Q: What does r²SCAN give for an Al-on-Ga substitution (AlGa) in IGZO (InGaZnO$_{4}$) (space group P2/m) (net charge 0, row-wise ordering of Ga and Zn atoms)?
A: The ⟨q$_{Bader}$⟩ over 4 Zn atoms at 3.3 Å from the defect centre is 1.33 e, the QTAIM charge of a single In atom 3.6 Å away from the defect centre is 1.94 e and the ⟨q$_{Bader}$⟩ over 2 O atoms at 3.9 Å from the defect centre is -1.30 e.

Q: What does r²SCAN give for Cl-decorated O vacancy near the interface of amorphous SiO$_{2}$ on amorphous InGaZnO$_{4}$ (interface model 2) (in the amorphous SiO$_{2}$, 1.7 Å away from interface 1) (remark: one site in one model; includes a wider rearrangement of the stack; a nearby site is lower; a lower state of another sort isn't counted; not checked against measurements)?
A: The reaction energy of passivation with Cl$_{2}$ as the atomic reservoir, E$_{F}$ at midgap of amorphous InGaZnO$_{4}$ (negative if exothermic) is -2.53 eV and the reaction energy of passivation by HCl with release of 1/2 H$_{2}$, Fermi level at midgap of amorphous InGaZnO$_{4}$ (negative = exothermic) is -1.56 eV.

Task: estimate the rev-vdW-DF2//r2SCAN+rVV10 result for a full inhibitor layer of aniline (bound by aniline + Cl* → C6H6N* + HCl) on Si(100)-(2×1) with Cl-Si-Si-Cl surface dimers (one Cl per dimer atom) (1.18 nm² supercell, coverage of 3.4 molecules/nm²) (remark: r2SCAN+rVV10 missed its lab check on layers' densities and losses; this layer may not form).
Answer: average reaction energy per molecule 0.16 eV and adsorption reaction energy of the weakest-bound molecule in the layer (negative = exothermic) -0.02 eV

Q: What does r²SCAN give for an In atom (bonded to 5 O at 2.08 to 2.37 Å) in a-InGaZnO (In:Ga:Zn = 2:1:3) (undefected host, quenched structure no. 2) (remark: such values missed their lab check, which had only other elements; a learned potential made the glass)?
A: The ¹¹⁵In NQCC (C_Q) is -255 MHz and the electric field gradient asymmetry parameter is 0.21.

Q: What does rev-vdW-DF2//r2SCAN+rVV10 give for SiH3(NMe2) adsorbed on bare Cu2O(111) (coverage 0.81 per nm², reacted: split into SiC2H8N (on Cu and O) and H (on Cu), 1 Si-H bond opened) (remark: not checked against measurements; other products may be lower)?
A: The energy of reactive adsorption from the gas phase, negative for exothermic adsorption is -2.42 eV.

Q: What does rev-vdW-DF2 give for the loss of one H atom from adsorbed CHCHCHCO to the Rh(111) surface, leaving CCHCHCO* and H* (remark: not checked against measurements)?
A: The reaction energy relative to isolated adsorbed species, without coadsorbate interactions is -0.30 eV.

Q: What does r2SCAN on r2SCAN+rVV10 geometries give for a surface Mo atom (bonded to 10 Mo, and to N of the adsorbate; 0.1 Å above the adsorbate-free surface's top heavy atom; one of 2 alike) beside intact adsorbed N2 on adsorbate-free Mo(110) (0.89 nm⁻² coverage)?
A: The Bader charge on Mo in the ground state is 0.30 e and the atoms-in-molecules (AIM) charge on Mo with the core vacancy present and its charge counted is -0.14 e.

Task: estimate the rev-vdW-DF2 result for HCOOH adsorbed on W(110) (remark: this method missed its lab check).
Answer: chemisorption or physisorption energy (negative if bound) -1.81 eV and formation energy referenced to gas-phase H$_{2}$O, CH$_{4}$ and H$_{2}$ 0.16 eV

Task: estimate the HSE06 on r2SCAN+rVV10 geometries result for indium-doped Hf$_{0.5}$Zr$_{0.5}$O$_{2}$ in the polar Pca2_1 phase, In on 18.8% of cation sites with compensating V_O on 4.69% of O sites (no applied stress, Hf$_{13}$Zr$_{13}$In$_{6}$O$_{61}$ quasirandom supercell (one configuration), homogeneous reversal via polar-spacer layer interchange) (remark: the polar phase is strongly distorted; a more distorted form of the stress-free polar phase is lower).
Answer: calculated band gap E$_{g}$ (at the transition state) 4.63 eV

Q: What does r2SCAN+rVV10 give for rock-salt MgO with 1 Be for Mg in 16 formula units (stress-free, space group R3m) (remark: not checked against measurements)?
A: The normalised weight w_O at the valence band edge is 0.98, the O contribution to the conduction band minimum is 0.50, the Mg contribution to the conduction band minimum is 0.43 and the Be contribution to the conduction band minimum is 0.07.

Task: estimate the DD-r2SCAN result for the Ga-vacancy pair (GaSi–VC) in 4H-silicon carbide (Si at the h site, C at the k site, total moment 1 μB for q = 0 and 0 μB for q = -1, metastable geometry for q = 0) (remark: a lower electronic state was found; such values missed their lab check).
Answer: full width at half maximum of the emission band at 0 K for hole capture at charge -1 0.41 eV

Task: estimate the r2SCAN+rVV10 result for wurtzite GaN with Zn on 8.33% of the cation sites and Hf on 8.33% of the cation sites (stress-free, one quasi-random Ga40Zn4Hf4N48 cell, uniform polarization reversal through the layered hexagonal structure).
Answer: mean anion–cation relative displacement 1.244 Å and path-averaged dynamical charge of the anion -2.98 e